First-principles data

Formula; Space group; Theory; Result
ordered PtTe0.5Se0.5; R3m; r²SCAN+rVV10; volume 21.2 Å³ per atom
LiNb3In2; P4/mmm; r²SCAN; "density 7.57 g/cm^3; decomposition energy ΔEd (compound minus competing phases) 25 meV/atom; crystal binding energy relative to isolated atoms 4.43 eV/atom; total density of states (TDOS) at EF 0.48 per eV per atom"